Simulation summary

Task: estimate the DFT-r2SCAN result for the indium vanadium oxide InVO<sub>4</sub> (No. 30) (keeping the InNbO<sub>4</sub> lattice).
Answer: calculated band gap 2.3 eV